Q: What does rev-vdW-DF2 give for SbP5 (Cm, #8)?
A: The DOS near E_F (about ±0.2 eV) is 0.086 states/eV per atom.

Q: What does EAM (force field) give for ZrTa4Mo (Amm2) (-3% biaxial strain in the (010) plane)?
A: The energy relative to the unstrained structure is 21.13 meV atom⁻¹ and the average in-plane normal stress (+ tensile, − compressive) is -5.854 GPa.

Q: What does HSE06 give for Co2LiIO6 (R3, #146) (biaxially strained by +0.75% in the (10-10) plane) (remark: doubtful: the k-points may have missed a band edge, or a crossing of bands)?
A: The theoretical bandgap is 2.06 eV.

Task: estimate the HSE06 result for ordered Ta0.5Nb0.5WCo4 (P3m1, #156).
Answer: theoretical bandgap 0.00 eV

Task: estimate the r2SCAN result for BiBa3O (Pm-3m, #221) (biaxially strained by +2% in the (111) plane).
Answer: lattice parameter along the a axis 5.491 Å, mass density 6.395 g cm⁻³, mean nearest-neighbour distance 2.964 Å, d_min(O–first shell) 2.745 Å, longest O–X distance (X = first-shell neighbor) 2.745 Å and strain component in the direction normal to (111) -1.451 %

Task: estimate the r2SCAN+SOC result for ordered Hf0.5Ti0.5Zr2In2 (P4/m, #83).
Answer: net magnetization 0.39 μB/atom

Task: estimate the r2SCAN result for Al2Se3S2 (Cm) (on the lattice of Ga2Se3S2) (remark: doubtful).
Answer: harmonic mean of the directional hole effective masses 2.873 m_0

Q: What does r2SCAN give for SnPt2U (P6_3/mmc, #194) (+2.4% (0001) biaxial strain, out-of-plane dimension fixed)?
A: The DOS near E_F (about ±0.2 eV) is 1.180 states/eV per atom, the spin polarisation of the electronic states near the Fermi level is 36.48 % and the maximum spin magnetic moment on a single atom is 2.034 μB.